Calculations on a single silicon atom adsorbed on the calcium-terminated (010) face of CaSi in the CrB structure (unreconstructed, termination with the lowest surface energy) with RPBE + transition-state theory with r2SCAN vibrations (remark: the same calculation in r2SCAN missed its lab check on pure metals' adatoms) yield a log10 of the defect diffusivity perpendicular to [001] in cm²/s at 300 °C of -14.4, a common logarithm of the surface mass-transport product δD (cm³/s) across [001] in stoichiometric material at 100 °C of -33.1, a common logarithm of the surface mass-transport product δD (cm³/s) across [001] in stoichiometric material at 300 °C of -24.7 and a common logarithm of the surface mass-transport product δD (cm³/s) across [001] in stoichiometric material at 400 °C of -22.3.